Computed values

A surface Si atom (bonded to 3 Ge, and to O of the adsorbate; 1.6 Å below the adsorbate-free surface's top heavy atom) beside reacted N2O (split into N2 (with no bond to the surface) and O (on Si)) on clean p(2×2)-reconstructed Si<sub>0.5</sub>Ge<sub>0.5</sub>(100) surface with asymmetric dimers (coverage 0.82 per nm²) was studied in HSE06 ΔSCF on r²SCAN+rVV10 geometries (remark: one random arrangement of the alloy; other products may be lower), where its core-level Si 2p3/2 binding energy (from the vacuum level of the adsorbate-free surface, calibrated to one measured line) equals 104.95 eV and its core-level Si 2p3/2 binding-energy shift (relative to the substrate's own line) equals 0.73 eV.
Within PBEsol ΔSCF on r²SCAN+rVV10 geometries, a surface Si atom (bonded to H, Si and 4 Ti, and to Al of the adsorbate; 0.1 Å above the adsorbate-free surface's top heavy atom) beside reacted AlHMe2 (split into C2H6Al (on Si and Ti) and H (on Si and Ti)) on clean (001) face of TiSi<sub>2</sub> in the C54 structure (coverage 0.64 per nm²) (remark: its lab check passed, but had no case like this; the thin slab distorts; the surface is metastable, as it has a lower form; other products may be lower) is found to have a core-level Si 2p3/2 binding energy (from the Fermi level, calibrated to one measured line) of 99.41 eV and a core-level Si 2p3/2 binding-energy shift (relative to the substrate's own line) of 0.25 eV.
A Si atom (bonded to 3 C and Cl) of intact adsorbed SiMe3Cl on unterminated 4H-SiC(11-20) surface (coverage 0.93 per nm²) was studied in PBEsol ΔSCF on r²SCAN+rVV10 geometries (remark: its lab check passed, but had no case like this; at best metastable, as a reacted form is lower; less sure, as electrons probably drifted into a level that the hole pulls down), where its core-level Si 2p3/2 binding energy (from the vacuum level of the adsorbate-free surface, calibrated to one measured line) equals 107.04 eV and its core-level Si 2p3/2 binding-energy shift (relative to the substrate's own line) equals 1.47 eV.
Within r²SCAN ΔSCF on r²SCAN+rVV10 geometries, a Si atom (in Cl5Si2; bonded to 3 Cl and Si) of reacted Si2Cl6 (split into Cl5Si2 (on As) and Cl (on Ga)) on bare GaAs(110) (coverage 0.74 per nm²) (remark: its lab check passed, but had no case like this; other products may be lower) is found to have a core-level Si 2p3/2 binding energy (from the vacuum level of the adsorbate-free surface, calibrated to one measured line) of 107.88 eV.
A surface Si atom (bonded to 3 Si, and to Cu of the adsorbate; 0.1 Å below the adsorbate-free surface's top heavy atom) beside the adsorbed product of the step Si-H* + Cu(dmap)2 → Si-Cu(dmap)* + Hdmap (dmap = 1-dimethylamino-2-propoxo) on (2×1)-reconstructed Si(100) surface with each dimer atom capped by one H (coverage 0.85 per nm²) was studied in PBEsol ΔSCF on r²SCAN+rVV10 geometries (remark: its lab check passed, but had no case like this; the product may have lower forms), where its core-level Si 2p3/2 binding energy (from the vacuum level of the adsorbate-free surface, calibrated to one measured line) equals 103.81 eV and its core-level Si 2p3/2 binding-energy shift (relative to the substrate's own line) equals -0.19 eV.
A Si atom (bonded to H and 2 N, and to 2 Ru of the surface) of intact adsorbed SiH2(NEt2)2 on Ru(0001), with a quarter layer of O in hcp hollows (2×2) (coverage 0.57 per nm²) was studied in PBEsol ΔSCF on r²SCAN+rVV10 geometries (remark: its lab check passed, but had no case like this; partly dissociated, with a bond stretched by over 18%; at best metastable, as a reacted form is lower; a bond of the surface opens), where its core-level Si 2p3/2 binding energy (from the Fermi level, calibrated to one measured line) equals 100.58 eV.
A Si atom (bonded to 2 C and 2 Cl) of intact adsorbed SiMe2Cl2 on bare Ir(111) (coverage 0.98 per nm²) was studied in PBEsol ΔSCF on r²SCAN+rVV10 geometries (remark: its lab check passed, but had no case like this; at best metastable, as a reacted form is lower), where its core-level Si 2p3/2 binding energy (from the Fermi level, calibrated to one measured line) equals 101.52 eV.
Within HSE06 ΔSCF on r²SCAN+rVV10 geometries, a Si atom (in C4H13N2Si; bonded to H and 2 N, and to N of the surface) of reacted SiH(NMe2)3 (split into C4H13N2Si (on Ga and N) and C2H6N (on Ga)) on bare GaN(10-10) surface (coverage 1.01 per nm²) (remark: its lab check passed, but had no case like this; other products may be lower) is found to have a core-level Si 2p3/2 binding energy (from the vacuum level of the adsorbate-free surface, calibrated to one measured line) of 106.52 eV.
Within r²SCAN ΔSCF on r²SCAN+rVV10 geometries, a surface Si atom (bonded to 3 N, and to Cl of the adsorbate; 0.4 Å above the adsorbate-free surface's top heavy atom) beside reacted BCl3 (split into BCl2 (on N) and Cl (on Si)) on adsorbate-free β-Si<sub>3</sub>N<sub>4</sub>(10-10) (coverage 0.76 per nm²) (remark: its lab check passed, but had no case like this; other products may be lower) is found to have a core-level Si 2p3/2 binding energy (from the vacuum level of the adsorbate-free surface, calibrated to one measured line) of 107.99 eV, a core-level Si 2p3/2 binding-energy shift (relative to the substrate's own line) of 0.60 eV, an initial-state part of the Si 2p3/2 shift (relative to the substrate's own line) of 0.48 eV and a final-state (screening) part of the Si 2p3/2 shift (relative to the substrate's own line) of 0.12 eV.
A Si atom (in H2ISi; bonded to 2 H and I, and to O of the surface) of reacted SiH2I2 (split into H2ISi (on Cu and O) and I (on Cu)) on bare Cu<sub>2</sub>O(111) surface (coverage 0.81 per nm²) was studied in r²SCAN ΔSCF on r²SCAN+rVV10 geometries (remark: its lab check passed, but had no case like this; another termination may be more stable; the surface is metastable, as it has a lower form; includes a rearrangement of the slab; other products may be lower; less sure, as electrons probably drifted into a level that the hole pulls down), where its core-level Si 2p3/2 binding energy (from the vacuum level of the adsorbate-free surface, calibrated to one measured line) equals 107.01 eV.
Within HSE06 ΔSCF on r²SCAN+rVV10 geometries, a Si atom (bonded to H and 3 C) of intact adsorbed SiHMe3 on bare m-ZrO<sub>2</sub>(-111) surface (coverage 0.75 per nm²) (remark: its lab check passed, but had no case like this; at best metastable, as a reacted form is lower) is found to have a core-level Si 2p3/2 binding energy (from the vacuum level of the adsorbate-free surface, calibrated to one measured line) of 105.96 eV.
Within r²SCAN ΔSCF on r²SCAN+rVV10 geometries, a surface Si atom (bonded to 3 Co and 3 Si, and to O of the adsorbate; 0.1 Å below the adsorbate-free surface's top heavy atom) beside intact adsorbed tBuOH on adsorbate-free CoSi<sub>2</sub>(111) cut to expose an intact Si-Co-Si sandwich layer (coverage 0.91 per nm²) (remark: its lab check passed, but had no case like this) is found to have a core-level Si 2p3/2 binding energy (from the Fermi level, calibrated to one measured line) of 99.65 eV, a core-level Si 2p3/2 binding-energy shift (relative to the substrate's own line) of 0.27 eV, an initial-state part of the Si 2p3/2 shift (relative to the substrate's own line) of 0.34 eV and a final-state (screening) part of the Si 2p3/2 shift (relative to the substrate's own line) of -0.07 eV.
A Si atom (in C3H9Si; bonded to 3 C, and to O of the surface) of reacted SiMe3Cl (split into C3H9Si (on O) and Cl (on Ti)) on bare rutile TiO2(110) (coverage 0.87 per nm²) was studied in PBEsol ΔSCF on r²SCAN+rVV10 geometries (remark: its lab check passed, but had no case like this; other products may be lower), where its core-level Si 2p3/2 binding energy (from the vacuum level of the adsorbate-free surface, calibrated to one measured line) equals 106.04 eV.
A surface Si atom (bonded to 4 Ni and Si, and to O of the adsorbate; level with the adsorbate-free surface's top heavy atom) beside intact adsorbed Cr(CO)6 on clean NiSi(010) (Pnma setting, b the shortest axis) (coverage 0.89 per nm²) was studied in RPBE ΔSCF on r²SCAN+rVV10 geometries (remark: its lab check passed, but had no case like this; the thin slab distorts; the surface is metastable, as it has a lower form; at best metastable, as a reacted form is lower), where its core-level Si 2p3/2 binding energy (from the Fermi level, calibrated to one measured line) equals 99.83 eV and its core-level Si 2p3/2 binding-energy shift (relative to the substrate's own line) equals 0.15 eV.
A Si atom (in H7NSi3; bonded to 3 H and N) of reacted trisilylamine (split into H8NSi3 (on Hf and O) and H (on Hf)) on bare m-HfO<sub>2</sub>(001) surface (coverage 0.95 per nm²) was studied in PBEsol ΔSCF on r²SCAN+rVV10 geometries (remark: its lab check passed, but had no case like this; the surface is metastable, as it has a lower form; other products may be lower), where its core-level Si 2p3/2 binding energy (from the vacuum level of the adsorbate-free surface, calibrated to one measured line) equals 106.33 eV.
Within HSE06 ΔSCF on r²SCAN+rVV10 geometries, a Si atom (in C4H12NO3Si; bonded to O, N and C, and to O of the surface) of the adsorbed product of the step O-SiMe2(NMe2)* + O3 → O-SiMe(NMe2)(OOOMe)* (earlier: SiMe2(NMe2)2 binds at O-H and loses NMe2 as HNMe2) on OH-terminated α-cristobalite SiO<sub>2</sub>(101) bearing 4.9 single Si–OH groups per square nanometer (coverage 0.61 per nm²) (remark: its lab check passed, but had no case like this; the product may have lower forms) is found to have a core-level Si 2p3/2 binding energy (from the vacuum level of the adsorbate-free surface, calibrated to one measured line) of 107.46 eV and a core-level Si 2p3/2 binding-energy shift (relative to the substrate's own line) of -1.23 eV.
A Si atom (in C4H13N2Si; bonded to H and 2 N, and to O of the surface) of the adsorbed product of the step O-H* + SiH(NMe2)3 → O-SiH(NMe2)2* + HNMe2 on chlorinated α-Al2O3(0001), with 5.1 terminal Cl and 5.1 bridging OH per nm² (coverage 0.73 per nm²) was studied in HSE06 ΔSCF on r²SCAN+rVV10 geometries (remark: its lab check passed, but had no case like this; the product may have lower forms), where its core-level Si 2p3/2 binding energy (from the vacuum level of the adsorbate-free surface, calibrated to one measured line) equals 108.78 eV.
Within PBEsol ΔSCF on r²SCAN+rVV10 geometries, a Si atom (in C4H12NSi; bonded to 2 H and N, and to N of the surface) of the adsorbed product of the step SiH2(NEt2)2 → SiH2(NEt2)* + NEt2* on bare TiN(100) (coverage 0.86 per nm²) (remark: its lab check passed, but had no case like this; the program warned about the relaxation's electronic state; the product may have lower forms; the hole is probably overscreened in this small cell) is found to have a core-level Si 2p3/2 binding energy (from the Fermi level, calibrated to one measured line) of 101.84 eV.
A Si atom (in SiH2; bonded to 2 H, and to 3 Co of the surface) of the adsorbed product of the step SiH2Cl* → SiH2* + Cl* (earlier: SiH2Cl2 dissociates at its bond to Cl) on bare Co(0001) slab (coverage 1.19 per nm²) was studied in r²SCAN ΔSCF on r²SCAN+rVV10 geometries (remark: its lab check passed, but had no case like this; the product may have lower forms), where its core-level Si 2p3/2 binding energy (from the Fermi level, calibrated to one measured line) equals 99.14 eV.
Within HSE06 ΔSCF on r²SCAN+rVV10 geometries, a Si atom (bonded to N and 3 C) of intact adsorbed SiMe3(NMe2) on wurtzite ZnO(10-10) face after fluorination to 11.9 F atoms per nm² (coverage 0.75 per nm²) (remark: its lab check passed, but had no case like this; the surface is metastable, as it has a lower form; a bond of the surface opens) is found to have a core-level Si 2p3/2 binding energy (from the vacuum level of the adsorbate-free surface, calibrated to one measured line) of 107.44 eV.
Within PBEsol ΔSCF on r²SCAN+rVV10 geometries, a Si atom (in Cl3Si; bonded to 3 Cl, and to In of the surface) of the adsorbed product of the step Si2Cl6 → SiCl3* + SiCl3* (SiCl3 = trichlorosilyl) on bare InP(110) (coverage 0.68 per nm²) (remark: its lab check passed, but had no case like this; the product may have lower forms) is found to have a core-level Si 2p3/2 binding energy (from the vacuum level of the adsorbate-free surface, calibrated to one measured line) of 106.83 eV.
A Si atom (in C4H10NSi; bonded to N, and to 3 Rh of the surface) of reacted SiH3(NEt2) (split into C4H10NSi (on Rh) and 3 × H (on Rh)) on bare Rh(111) (coverage 1.01 per nm²) was studied in PBEsol ΔSCF on r²SCAN+rVV10 geometries (remark: its lab check passed, but had no case like this; other products may be lower), where its core-level Si 2p3/2 binding energy (from the Fermi level, calibrated to one measured line) equals 99.48 eV.
A Si atom (in Cl5Si2; bonded to 2 Cl and Si, and to O of the surface) of the adsorbed product of the step O-H* + Si2Cl6 → O-Si(SiCl3)Cl2* + HCl (SiCl3 = trichlorosilyl) on Ge(100)-(2×1), with one OH and one H on each dimer, and every OH on the same side of the row (coverage 0.78 per nm²) was studied in r²SCAN ΔSCF on r²SCAN+rVV10 geometries (remark: its lab check passed, but had no case like this; the product may have lower forms), where its core-level Si 2p3/2 binding energy (from the vacuum level of the adsorbate-free surface, calibrated to one measured line) equals 107.26 eV.
Within PBEsol ΔSCF on r²SCAN+rVV10 geometries, a Si atom (in C2H8NSi; bonded to 2 H and N, and to N of the surface) of reacted SiH3(NMe2) (split into C2H8NSi (on Al and N) and H (on Al)) on bare AlN(10-10) surface (coverage 1.08 per nm²) (remark: its lab check passed, but had no case like this; other products may be lower) is found to have a core-level Si 2p3/2 binding energy (from the vacuum level of the adsorbate-free surface, calibrated to one measured line) of 106.30 eV.